{"compound": "magnesium-doped HfO2, monoclinic P21/c polymorph, 3.12% cation-site substitution, 1.56% of O sites vacant as compensation", "system": "-2% biaxial strain relative to the polar phase's (111) plane, lowest-energy orientation for this phase, one Hf31MgO63 SQS cell", "method": "r2SCAN+rVV10", "remark": "the monoclinic phase is strongly distorted", "effective coordination number of magnesium": 5.4, "average bond length of Mg [angstrom]": 2.084, "effective coordination number of hafnium": 6.3, "average bond length of Hf [angstrom]": 2.108, "effective coordination number of oxygen": 3.3, "average bond length of O [angstrom]": 2.111}